First-principles data

With r²SCAN, we obtain for AgBr₂ [P4/nmm] a minimum plasma frequency over polarization directions of 0.03 eV, a second-highest principal plasma energy divided by the highest of 1, a fraction of incident solar radiation absorbed by a flat surface of 42 %, a daylight transmittance at a film thickness of 10 nm of 96 %, a plasmonic figure of merit −ε′/ε″ at 633 nm of 4.98 and a R(633 nm) of 65 %. With r²SCAN, we obtain for NbTiMg₇O₆N₃ [P3m1] a minimum plasma frequency over polarization directions of 0.01 eV, a second-highest principal plasma energy divided by the highest of 1, a fraction of incident solar radiation absorbed by a flat surface of 67 %, a daylight transmittance at a film thickness of 200 nm of 1 %, a plasmonic figure of merit −ε′/ε″ at 555 nm of 0.00 and a R(555 nm) of 19 %. With r²SCAN, we obtain for Sc₃Y₂S₆ [C2/m] a minimum plasma frequency over polarization directions of 3.90 eV, a second-highest principal plasma energy divided by the highest of 0.90, a fraction of incident solar radiation absorbed by a flat surface of 53 %, a daylight transmittance at a film thickness of 200 nm of 8 %, a plasmonic figure of merit −ε′/ε″ at 555 nm of 0.00 and a R(555 nm) of 8 %. With r²SCAN, we obtain for In₃Se₄ [R3̄m] (wavelength: 633, thickness: 10) a minimum plasma frequency over polarization directions of 1.32 eV, a second-highest principal plasma energy divided by the highest of 1, a R(633 nm) of 28 %, a plasmonic figure of merit −ε′/ε″ at 633 nm of 0.00, a L* value of 63 and a CIELAB a* of -4. Calculations on LiTi2O4 [Imm2] with r²SCAN yield a minimum plasma frequency over polarization directions of 0.69 eV, a second-highest principal plasma energy divided by the highest of 0.46, a fraction of incident solar radiation absorbed by a flat surface of 67 %, a daylight transmittance at a film thickness of 10 nm of 89 %, a plasmonic figure of merit −ε′/ε″ at 633 nm of 0.00 and a R(633 nm) of 32 %. Calculations on LiZrTe2 [P-3m1] with r2SCAN+D4 yield a minimum plasma frequency over polarization directions of 1.95 eV, a second-highest principal plasma energy divided by the highest of 1, a fraction of incident solar radiation absorbed by a flat surface of 64 %, a plasmonic figure of merit −ε′/ε″ at 633 nm of 0.00, a R(633 nm) of 36 % and a ΔR between polarizations at 633 nm of 14 points. Calculations on Th₄LuLa₂N₇ [P1] with r²SCAN yield a minimum plasma frequency over polarization directions of 4.20 eV, a second-highest principal plasma energy divided by the highest of 0.94, a fraction of incident solar radiation absorbed by a flat surface of 45 %, a daylight transmittance at a film thickness of 10 nm of 87 %, a plasmonic figure of merit −ε′/ε″ at 633 nm of 0.52 and a R(633 nm) of 32 %. With r²SCAN, we obtain for cubic perovskite SrFeO3 [Pm-3m] a minimum plasma frequency over polarization directions of 3.73 eV, a second-highest principal plasma energy divided by the highest of 1, a fraction of incident solar radiation absorbed by a flat surface of 58 %, a daylight transmittance at a film thickness of 200 nm of 0.00 %, a plasmonic figure of merit −ε′/ε″ at 555 nm of 0.00 and a R(555 nm) of 35 %. With r²SCAN, we obtain for Ag₃Rb₁₁O₅ [R3m] (wavelength: 633, thickness: 10) a minimum plasma frequency over polarization directions of 0.00 eV, a second-highest principal plasma energy divided by the highest of 1, a photon-energy span of the optically clear window above the lowest-lying plasmon mode of 1.02 eV, a R(633 nm) of 8 %, a plasmonic figure of merit −ε′/ε″ at 633 nm of 0.00 and a L* value of 30. Calculations on AuBaO₂ [P4/mmm] with r²SCAN yield a minimum plasma frequency over polarization directions of 0.34 eV, a second-highest principal plasma energy divided by the highest of 1, a fraction of incident solar radiation absorbed by a flat surface of 50 %, a daylight transmittance at a film thickness of 10 nm of 85 %, a plasmonic figure of merit −ε′/ε″ at 633 nm of 0.00 and a R(633 nm) of 50 %. Calculations on Nb₁₄HfO₃₃ [P4̄m2] with r²SCAN yield a minimum plasma frequency over polarization directions of 0.02 eV, a second-highest principal plasma energy divided by the highest of 1, a fraction of incident solar radiation absorbed by a flat surface of 62 %, a daylight transmittance at a film thickness of 10 nm of 87 %, a plasmonic figure of merit −ε′/ε″ at 633 nm of 0.00 and a R(633 nm) of 11 %. Calculations on Nd3ON2 [Immm] with r²SCAN yield a minimum plasma frequency over polarization directions of 4.86 eV, a second-highest principal plasma energy divided by the highest of 0.97, a fraction of incident solar radiation absorbed by a flat surface of 45 %, a daylight transmittance at a film thickness of 10 nm of 91 %, a plasmonic figure of merit −ε′/ε″ at 633 nm of 0.00 and a R(633 nm) of 16 %.